- In5Al2N2P5 (Imm2), neutral P-on-N antisite (next to 2 Al and 2 In), 28-atom cell: N12-SX computed widest gap near the Fermi level 1.008 eV, computed gap between filled and empty levels 1.008 eV
- Pd3In (Pmmn), Hg substituting for In, 1 in 8: PET-MAD-S 1.6 (machine-learned potential) substitution energy 1.24 eV
- ordered Mg0.5Zn0.5S (010) surface (Pnma, orthorhombic), slab thickness = 5.5 Å: r2SCAN+D3(BJ)-ATM electron affinity 3.28 eV
- intermetallic Pt4Pd4Zn (110) surface (I4/mmm, tetragonal), slab thickness = 17.4 Å: DFT-PBEsol surface energy 1.96 J/m2